First-principles data

interfacial O-vacancy–2H complex at the Al2O3/GaAs(001) interface with As termination, 1.8 Å from the upper As-terminated (001) face of GaAs, interface 1, into amorphous Al2O3; hybrid DFT (HSE06) (remark: one site in one model; not checked against measurements); binding energy (positive if bound) relative to 2 separate atoms of interstitial H 4.4 Å into the amorphous Al2O3 (Fermi level at the VBM of GaAs) 0.81 eV; binding energy (positive if bound) relative to 2 separate atoms of interstitial H 4.4 Å into the amorphous Al2O3 (Fermi level at mid-gap of GaAs) 0.25 eV; binding energy (positive if bound) relative to 2 separate atoms of interstitial H 4.4 Å into the amorphous Al2O3 (Fermi level at the CBM of GaAs) -1.00 eV
dimerized Ge(100)-(2×1) surface with one Cl per dimer atom, after 6.3 O/nm² are adsorbed, removal of one surface atom as GeCl(g), periodic surface cell, 1.28 nm² in area; r2SCAN+rVV10 (remark: not checked against measurements; a rebuilt layer, which a real surface needn't reach; an upper bound); removal energy at the easiest site found, with any ligands taken from the surface 3.54 eV
Na adatom on single-layer 1T-PtSe2; r2SCAN+rVV10 (remark: this method missed its lab check on metal adatoms; may depend on the cell and k-mesh); energy change on adsorbing an isolated atom on the surface (negative if bound) -1.778 eV
RuAl/Hf0.5Zr0.5O2/RuAl capacitor (polar Pca2_1 (001) film, (110) electrodes, short-circuited), 8 cation planes thick, ordered alloy, CsCl-type RuAl strained to fit the film, abrupt single-domain model, polarization counted from cubic fluorite, with 1/2 O removed and 1/2 F added for each outermost cation at its top interface, polarized away from the top interface; PBEsol on r2SCAN+rVV10 geometries (remark: not checked against measurements); out-of-plane E-field in the film (negative if depolarizing) 0.9 MV/cm
In0.5Ga0.5As(110) (clean surface), surface Ga atom (bonded to 3 As, and to F of the adsorbate; 0.5 Å below the adsorbate-free surface's top heavy atom) beside reacted SF6 (split into F3S (with no bond to the surface), F (on In), F (on As) and F (on Ga)), coverage = 0.69/nm2; r2SCAN ΔSCF on r2SCAN+rVV10 geometries (remark: its lab check passed, but had no case like this; the alloy is an ordered stand-in; other products may be lower); Ga 2p3/2 binding energy shift relative to the substrate peak 0.10 eV; Ga 2p3/2 CLS in the initial-state approximation, relative to the substrate peak -0.30 eV; final-state contribution to the Ga 2p3/2 core-level shift relative to the substrate peak 0.40 eV
Al3Ru2 (No. 139), one Br atom captured by the Ru monovacancy, Br coordinated by 4 Ru and 5 Al, one Al displaced from its site onto the Ru sublattice, vacancy formation energy included, Br from HBr with H2 as by-product, removed Ru referenced to elemental Ru; PBEsol on rescaled r2SCAN geometries (remark: not checked against measurements); energy of solution ΔE_sol (ZPE not included) 4.13 eV; dissolution energy with r2SCAN zero-point correction 4.14 eV
α-cristobalite SiO2(101) surface with 4.9 single silanol groups per nm², band of the bend of OH bonded to Si (mixed with the Si-O stretch of OH bonded to Si; motion of the slab's own bonds; 6 modes per cell) at the reacting site after the step O-SiMe3* + WF6 → O-WF5* + SiMe3F (earlier: SiMe3(NMe2) binds at O-H and loses NMe2 as HNMe2), computational cell 1.6 nm² in area; r2SCAN+rVV10 (remark: not checked against measurements; the product may have lower forms); IIR per cell (E ⊥ surface) 370 km/mol
polar Pca2₁ Hf0.5Zr0.5O2 containing Zn on 3.12% of cation sites together with compensating O-site vacancies on 1.56% of O sites, (111) film, +2% biaxial strain, one Zr16Hf15ZnO63 SQS; DFT (PBEsol) (remark: not checked against measurements); mean static dielectric constant at fixed strain 27.2; out-of-plane static dielectric constant at fixed strain 25.6; tr(ε∞)/3 5.27; κ along the long axis a (static, fixed strain) 22.5; static dielectric tensor component ε22 at constant strain 29.6; static dielectric constant along the polar c axis at fixed strain 29.4
ZnGaInO4 (No. 10), complex formed by indium-site hafnium and indium-site tungsten (Hf_{In}–W_{In}), ordered cation arrangement, In site with 6 O at 2.19 Å average plus In site with 6 O at 2.19 Å average, magnetization 1 μB in charge state +3, 2 μB in charge state +2, metastable geometry in charge state +2; hybrid DFT (HSE06) (remark: the pair isn't bound at some charges); (3+/2+) thermodynamic transition level above the valence band edge 2.51 eV; (3+/2+) thermodynamic transition level below the conduction band edge 0.51 eV
exchange reaction AlH(CH3)2(g) + GeH4(g) → AlH2(CH3)(g) + GeH3CH3(g); transition-state theory with Eckart tunneling on PW6B95-D3(BJ)//ωB97X-D3(BJ) (remark: not checked against measurements); log10 of the high-pressure-limit rate constant (cm³ molecule⁻¹ s⁻¹) at 100 °C -29.0; log10 of the high-pressure-limit rate constant (cm³ molecule⁻¹ s⁻¹) at 200 °C -25.8; log10 of the high-pressure-limit rate constant (cm³ molecule⁻¹ s⁻¹) at 300 °C -23.6; log10 of the high-pressure-limit rate constant (cm³ molecule⁻¹ s⁻¹) at 400 °C -22.1
antipolar orthorhombic (Pbca) HfO2 with La on 6.25% of the cation sites and compensating vacancies on 1.56% of the O sites, clamped to the polar phase's (111) plane at -1% biaxial strain, in its own lowest orientation, one quasi-random Hf30La2O63 cell; r2SCAN+rVV10; volume per cation 33.17 Å^3; average in-plane normal stress, (σ1 + σ2)/2, tension positive -4.0 GPa
GeCl4 adsorbed on bare monoclinic ZrO2(-111), coverage 0.75 per nm², intact; RPBE-D3//r2SCAN+rVV10 (remark: not checked against measurements; at best metastable, as a reacted form is lower in r2SCAN+rVV10); adsorption energy E_ads (negative = exothermic) -1.15 eV
wurtzite GaN, complex formed by gallium-site boron and an interstitial beryllium atom (B_{Ga}–Be_{i}), charge 0, C1 but nearly Cs symmetry, local vibrational mode: the 6th highest of 13, mostly of atoms other than the defect's B and Be; DFT (r2SCAN) (remark: may lie within the host's longitudinal optical band); harmonic frequency ω 773 cm⁻¹; harmonic local-mode frequency with boron-10 substituted for the defect's boron-11 atom 774 cm⁻¹
(111) surface of silicon with every outermost atom terminated by a single hydrogen atom, etch step (*Si)3Si(CH3) + HF(g) → (*Si)2SiF(CH3) + *SiH (HF breaking the Si-Si back bond), simulation box with 1.15 nm² in-plane area; rev-vdW-DF2//r2SCAN+rVV10 (remark: r2SCAN+rVV10 missed its lab check on barriers; a lower path may exist); reaction barrier measured from the adsorbed initial state 1.88 eV; transition state energy ETS referenced to the free reactants 1.72 eV; Ea,rev 1.83 eV
bare AlN(10-10), surface Al atom (bonded to 3 N, and to O of the adsorbate; level with the adsorbate-free surface's top heavy atom; Al-N 1.78 to 1.92 Å, Al-adsorbate O 1.82 Å) beside intact adsorbed W(CO)6, coverage 1.08 per nm²; HSE06 ΔSCF on r2SCAN+rVV10 geometries (remark: its lab check passed, but had no case like this; at best metastable, as a reacted form is lower; a bond of the surface opens); Al 2p3/2 binding energy shift relative to the substrate peak 0.07 eV
ordered Hf0.5Zr0.5O2 (No. 7), complex formed by zirconium-site lanthanum and hafnium-site tungsten (La_{Zr}–W_{Hf}), atomically ordered alloy, global-minimum geometry for each charge state q; hybrid DFT (HSE06) (remark: not checked against measurements); relaxation volume in charge state -1 with the Fermi level at the valence band maximum 11.3 Å^3; ΔV_rel (q = -1, EF = EC) 9.5 Å^3